Calculated properties

compound; space group; method; remark; net moment [μB/atom]
HAsO2; Cmm2; DFT (r2SCAN); -; 0.00
Th2SbO2; I4/mmm; DFT (r2SCAN); -; 0.20
LaIrSi; I41md; DFT (r2SCAN); -; 0.00
NaCl-type CeC; -; r²SCAN+rVV10; -; 0.00
Y₂OsHg; Fm3̄m, cubic; r²SCAN+rVV10; -; 0.00
TlAlSiS₄; P2, monoclinic; DFT (r2SCAN); -; 0.00
LaThGeAs; P4/mmm, tetragonal; DFT (r2SCAN); -; 0.00
Sc3MgRu2; P4/mmm; DFT (r2SCAN); -; 0.00
Li₂Ac₃Rh₇; Cm, monoclinic; DFT (r2SCAN); the magnetic order is undecided; 0.09
OsSi; Pm3̄m, cubic; DFT (PBE); -; 0.00
TlInCl₂; Fm3̄m, cubic; r²SCAN+rVV10; -; 0.00
Tm₅Pd₂Cd; I4/mcm, tetragonal; DFT (r2SCAN); 4f moments left out; 0.07